DFT results

We ran dielectric-dependent PBE0 on a-Mg0.8Y0.2O1.1 deposited on 4H-SiC (remark: a learned potential made the glass) and found that its calculated insulator gap is 5.653 eV.
When Bi on Ga2AsP(110) is calculated with r2SCAN with HSE06 band edges (remark: this method failed a lab check: a barrier's change between two contacts on one III–V crystal; this method failed a lab check: a barrier's change between two nitrides or other such compounds on Si or Ge), the electron barrier is 1.17 eV and the hole barrier is 0.63 eV.
When Pt(111) on a BP(110) (zinc blende structure) substrate is calculated with r2SCAN+rVV10 (remark: this method failed its lab check), the work of separation is 3.30 J/m² and the work of adhesion (at most twice the metal's surface energy) is 3.30 J/m².
When the Ba0.5Ca0.5TiO3/KTa0.5Sb0.5O3 interface, (001) orientation, at the in-plane lattice constant of Ba0.5Ca0.5TiO3 is calculated with a dielectric-dependent hybrid with spin–orbit coupling (remark: this method failed a lab check: barrier for electrons), the electron barrier from the first layer into the second is 1.183 eV.
When YbSi2(10-11)/AlInP2(100) [zincblende (110)] is calculated with r2SCAN+rVV10 (remark: this method failed a lab check: work of separation), the work of separation is 1.36 J/m².
We ran r2SCAN+rVV10 on Ca3WO6(10-1)/Ca3PN(110) and found that its work of separation is 1.08 J/m², its shortest distance across is 2.33 Å and its interface dipole is 1.28 eV.
When the YGa/β-Ga2O3(100) interface is calculated with r²SCAN, the interface energy is -4.31 J/m².
We ran r2SCAN+rVV10 on Sc2C(01-11)/TbNiSb(110) and found that its shortest distance across is 1.94 Å and its interface dipole is -0.39 eV.